First-principles data

DFT (r2SCAN) run on In5PAs4 (I-4) (remark: without LO-TO splitting) finished: top zone-centre optical mode = 307 cm^-1
DFT (PBEsol) run on MoRh (P4/mmm, No. 123) (remark: without LO-TO splitting) finished: top zone-centre optical mode = 192 cm^-1
PBE0 run on Zn3V2O8 (P-1, No. 2) (remark: without LO-TO splitting) finished: top zone-centre optical mode = 944 cm^-1
DFT (PBEsol) run on CuAsS (P-3m1, No. 164) (remark: without LO-TO splitting) finished: top zone-centre optical mode = 352 cm^-1
DFT (r2SCAN) run on ordered WSi0.75Ge1.25 (Imm2, No. 44) (remark: without LO-TO splitting) finished: top zone-centre optical mode = 368 cm^-1
GFN1-xTB (tight binding) run on ordered PbSe0.8Te0.2 (C2/m, No. 12), [001] axis strained uniaxially by +0.75% (remark: without LO-TO splitting) finished: top zone-centre optical mode = 179 cm^-1
DFT-LDA run on Hf2WAu (P4/mmm, No. 123) (remark: without LO-TO splitting) finished: top zone-centre optical mode = 170 cm^-1
DFT (r2SCAN) run on Rb4RhO4 (C2/m, No. 12) (remark: without LO-TO splitting) finished: top zone-centre optical mode = 649 cm^-1
DFT (PBEsol) run on Si5C3 (R3m), +2% uniaxial strain along [0001], other dimensions held (remark: without LO-TO splitting) finished: top zone-centre optical mode = 832 cm^-1
DFT (r2SCAN) run on V2Os (P-3m1, No. 164), with the lattice vectors of Nb2Os (remark: without LO-TO splitting) finished: top zone-centre optical mode = 216 cm^-1
DFT (r2SCAN) run on La2Rh3Ge (R-3m) (remark: without LO-TO splitting) finished: top zone-centre optical mode = 244 cm^-1
DFT (r2SCAN) run on PbCdSn2Te4 (P2/m, No. 10), -2.4% axial strain along [001] at fixed cross-section (remark: without LO-TO splitting) finished: top zone-centre optical mode = 122 cm^-1
DFT (r2SCAN) run on RhSi2 (Fm-3m, No. 225) (remark: without LO-TO splitting) finished: top zone-centre optical mode = 288 cm^-1
MACE-MPA-0 (machine-learned potential) run on LaPtSi (I41md, No. 109) (remark: without LO-TO splitting) finished: top zone-centre optical mode = 279 cm^-1
MACE-MPA-0 (machine-learned potential) run on Si6GeC5 (P31m, No. 157), strained +4.5% in shear between [1-100] and [0001] (remark: without LO-TO splitting) finished: top zone-centre optical mode = 709 cm^-1
DFT (r2SCAN) run on Sr2Zn2BiSbF2 (P4mm, No. 99) (remark: without LO-TO splitting) finished: top zone-centre optical mode = 257 cm^-1